{"formula": "Sn2GeSeTe2", "sg": "P3m1", "case": "(11-20) surface, 8.7 Å film", "xc": "HSE06@PBE", "ionization potential [eV]": 4.95}
{"formula": "wurtzite InN", "sg": "P63mc", "case": "(11-20) surface, 7.1 Å film", "xc": "PBE", "ionization potential [eV]": 5.43}
{"formula": "SnSeS", "sg": "Imma, orthorhombic", "case": "(110)-oriented surface, 10.8 Å film", "xc": "PBE+D3(BJ)", "ionization potential [eV]": 5.83}
{"formula": "KSbO2", "sg": "C2/c, monoclinic", "case": "(001)-oriented surface, 6.9 Å film", "xc": "PBE+D3(BJ)", "ionization potential [eV]": 4.42}
{"formula": "GeSe", "case": "As substituting for Se in a sheet, under -1% of biaxial strain in its plane, 1 in 16", "xc": "PBE+D3(BJ)", "remark": "doubtful", "ionization potential [eV]": 4.84}
{"formula": "SiGe", "sg": "Imm2", "case": "(110) surface, 10.3 Å film, hydrogen-capped", "xc": "LDA", "ionization potential [eV]": 4.55}
{"formula": "Mo4SeS3Te4", "case": "W substituting for Mo (next to 2 S, 1 Se and 3 Te) in a sheet, 1 in 16", "xc": "LDA", "remark": "doubtful", "ionization potential [eV]": 5.93}
{"formula": "HgZnS2", "sg": "R3m", "case": "(11-20) surface, 6.0 Å film", "xc": "HSE06@PBE", "ionization potential [eV]": 6.59}